Simulation summary

Formula; Space group; Functional; Alloy formation enthalpy from the C2/m parent compounds Ge3SiO8 and Sn3SiO8 [meV per atom]
Ge2O8SiSn; P-1; PBEsol+D3; 28.74